First-principles data

With r2SCAN+rVV10, we obtain for polar orthorhombic Hf0.5Zr0.5O2 (space group 29) with a cation-site Sn fraction of 6.25% ((001) film, in-plane biaxial strain +2%, a single quasi-random Hf15Zr15Sn2O64 configuration) an average anion off-centering along the polar direction, relative to the fluorite sites of 0.246 angstrom.